At the PBE level, L12 Ga3Sc shows an electronic density of states near the Fermi level (within about 0.2 eV) of 0.438 states/eV per atom.
According to PBEsol, Mo2CGe [P63/mmc] has an E_f of -0.2 eV atom⁻¹.
According to PBEsol, Si4GeC3 [P-43m] has a mean atomic volume of 13 A^3/atom.
According to PET-MAD-S 1.6+D3(BJ) (machine-learned potential), magnesite (magnesium carbonate) [R-3c] (-0.5% biaxial strain in the (0001) plane) has a strain energy of 0.446 meV/atom and a mean in-plane stress (negative in compression) of -1.551 GPa.
According to LDA, L12 SnNi3 [Pm-3m] has an electronic density of states near the Fermi level (within about 0.2 eV) of 0.654 states/eV per atom and an average band velocity magnitude at E_F of 1.598 10⁵ m/s.
According to SevenNet-0 (machine-learned potential), YScN2 [P4/nmm] has a C44 of 100.6 GPa, a ν_VRH of 0.265, a longitudinal sound speed in the polycrystalline material of 7.891 km/s, a polycrystalline shear wave velocity of 4.464 km/s and an elastic Debye temperature θ_D of 624.3 K.
According to PET-OMat-S (machine-learned potential), Ag3Ni [P-6m2] has a lowest optical phonon frequency at Γ (imaginary shown as negative) of 50.04 cm-1.
According to PET-OMAD-S (machine-learned potential), zinc-blende beryllium selenide has a G_H of 51.30 GPa, a modulus of elasticity (Hill average) of 125.6 GPa, a C11 of 124.1 GPa, a C12 of 51.63 GPa, a C44 of 64.74 GPa and a largest normal-mode wavenumber at the simulation cell's Brillouin-zone center of 602.1 cm-1.
At the PBEsol level, ordered Ga0.5Al0.5As [R-3m] shows a C13 of 73.77 GPa, a C33 of 104.5 GPa, a C44 of 41.21 GPa, a ν_VRH of 0.377, a longitudinal sound speed in the polycrystalline material of 4.525 km/s and a polycrystalline shear wave velocity of 2.010 km/s.
At the vdW-DF2 level, tetragonal PTO (-2% biaxial strain in the (001) plane) shows a theoretical band-gap energy of 1.9 eV.
At the PBE level, OsO2 [P42/mnm] shows an electronic density of states near the Fermi level (within about 0.2 eV) of 0.470 states/eV per atom.
According to PET-OMAD-S (machine-learned potential), NaCl-type sodium iodide (at 2 GPa) has a longitudinal sound speed in the polycrystalline material of 3.130 km/s, a polycrystalline shear wave velocity of 1.670 km/s and an elastic Debye temperature θ_D of 179.2 K. Experiment gives NaI (NaCl structure, Fm-3m) at ambient pressure a longitudinal speed of sound of 2.731 km/s (polycrystal, derived from elastic constants and density, VRH average) and a transverse speed of sound of 1.518 km/s (polycrystal, derived from elastic constants and density, VRH average). Experiment gives NaI (cubic, Fm-3m) at ambient pressure a Debye temperature of 164 K (single crystal).